Calculated properties

At the r2SCAN+rVV10//rev-vdW-DF2 level, MoF$_{6}$* dissociation to MoF$_{5}$* + F* on Si/Mo(110) with 10.7 Si atoms/nm² (1.12 nm² cell) (remark: the same calculation in rev-vdW-DF2 missed its lab check on clean surfaces' barriers; the surface itself rearranges; only an estimate, as no saddle converged; further bonds break past the saddle) shows an activation barrier relative to the adsorbed reactant of 0.11 eV and an E$_{TS}$ relative to the gas-phase reactant of -2.66 eV.

According to rev-vdW-DF2, the reaction CH3C(CH2)C(CH3)CH3* → dmbd* + H* on Ru(10-11) (dmbd: 2,3-dimethylbutadiene) (remark: this method missed its lab check) has an activation barrier relative to the adsorbed reactant of 0.12 eV.

According to RPBE//rev-vdW-DF2, the loss of one H atom from adsorbed CH$_{3}$CH$_{2}$CH$_{3}$ to the Rh(211) surface, leaving CH$_{3}$CH$_{2}$CH$_{2}$* and H* (remark: the reactant is unbound in this method, so this means little) has an activation barrier relative to the adsorbed reactant of 0.58 eV.

According to RPBE//rev-vdW-DF2, the elementary step CH$_{3}$NH$_{2}$* → CH$_{3}$NH* + H* on the Si-terminated (210) surface of TiSi (cell with b < c < a) has an activation barrier relative to the adsorbed reactant of 1.29 eV and an E$_{TS}$ relative to the gas-phase reactant of 0.50 eV.